Computed values

At the HSE06 hybrid DFT level, Al(001) (P4132, No. 213) (t_film = 6.9 Å) shows a calculated band gap of 0.00 eV. When bulk Al (Fm-3m) is measured, the band gap is 0 eV (a metal, no gap).

At the DFT (PBEsol) level, Mg2TeS5 (C2/c, No. 15) shows an energy of formation of -0.61 eV per atom.

According to rVV10, a V_In^{0} center (site 3 of 8) in In8Te3Se4S (P3m1, No. 156) (supercell of 48 atoms) (remark: doubtful: the moment doesn't fit the electron count, so bands are partly filled on this k-mesh) has a net spin moment of the cell of 0.555 μB and a largest spin moment on one atom of 0.051 μB.

According to optB86b-vdW, a Vac_V^{0} center in VIr7 (Fm-3m, No. 225) (Ir-rich limit, 32-atom supercell) (remark: doubtful: it includes the strain energy of another functional's geometry) has a defect formation energy of 1.25 eV.

According to PET-OMAD-S (machine-learned potential), an In_i^{0} center in Au12In3Bi (Amm2, No. 38) (32-atom cell, μi = μi(pure element)) (remark: doubtful: the cell, or its vacuum, may be too small for this result) has a defect formation energy of 1.65 eV.

According to r2SCAN meta-GGA, a Ni_Au center in TaRuAu (I4mm, No. 107) (1 out of 9) has a calculated gap between filled and empty levels of 0.000 eV.

At the DFT (PBEsol) level, the (110) surface of V2WRh (P4/mmm) (8.6 Å film) shows a calculated band gap of 0.00 eV.

According to DFT (PBEsol), a P_N center (site 1 of 3) in Zr7C2N5 (P-1, No. 2) (1 out of 10) has a density of states within about 0.4 eV of the Fermi level of 0.301 states/eV per atom.

According to DFT (PBEsol), Hf2MnRh(110) (Fm-3m, No. 225) (t_film = 4.5 Å) has a net moment of 0.39 μB per atom.

According to r2SCAN+rVV10, CoAgCu4(110) (P4mm, No. 99) (t_film = 7.3 Å) has a calculated band gap of 0.00 eV.

According to HSE06 hybrid DFT, the (010) surface of BeZnTe2 (Pmc21) (14.3 Å film) has a mean distance to the nearest neighbour of 2.494 Å, a distance between the film's outermost nuclei of 12.22 Å and a shortest distance between two atoms of 2.461 Å.

At the r2SCAN meta-GGA level, the (11-20) surface of Ag3Cu2Al3 (R3m) (4.2 Å film) shows a surface energy of 1.14 J/m².

At the r2SCAN+D3(BJ)-ATM level, a V_Cd^{0} center (next to 4 Se) in MgCd5S2Se4 (R3, No. 146) (supercell of 24 atoms) shows a net spin moment of the cell of 2 μB and a largest spin moment on one atom of 0.334 μB.

At the r2SCAN meta-GGA level, a neutral N interstitial in Co2PtNi (P4/mmm) (32-atom cell) shows a density of states within about 0.4 eV of the Fermi level of 0.759 states/eV per atom, a spin polarisation near the Fermi level of -62.71 %, a net spin moment of the cell of 40.34 μB and a largest spin moment on one atom of 2.114 μB.

According to HISS, an Au_Rh center in SrRhZnIn (R3m, No. 160) (1 out of 8) has a density of states within about 0.4 eV of the Fermi level of 0.442 states/eV per atom.

At the r2SCAN meta-GGA level, Ba4In4As3P (Pm, No. 6) shows an energy of formation of -1.00 eV per atom.